At the r²SCAN level, the AlIn2Sb3 (100) surface [#119] (9.1 Å thin film) shows an ionisation energy of 4.86 eV. At the r2SCAN+D3(BJ) level, a sheet of Hf3SSe5 [Cm] (2 layers) shows an ionisation energy of 5.93 eV. According to PBE, the (11-20) surface of LuScPt2Bi2 [R3m] (4.7 Å film) has an ionisation energy of 3.68 eV. According to PBE0@PBE, the YTeF (100) surface [#129] (8.1 Å thin film) has an ionisation energy of 5.66 eV. At the PBEsol level, a freestanding sheet of MoWS2Te2 [#8] (1-layer) (remark: doubtful) shows an ionisation energy of 4.45 eV. At the RPBE level, the corundum-type In2O3 (0001) surface (4.9 Å thin film) shows an ionisation energy of 5.52 eV. As measured, In2O3 (Ia-3) has an ionisation energy of 8.15 eV. At the PBEsol level, the (110) surface of YScInN3 [I4mm] (7.0 Å film) shows an ionisation energy of 3.75 eV. According to LDA, a sheet of InGaSSe (remark: doubtful) has an ionisation energy of 5.77 eV.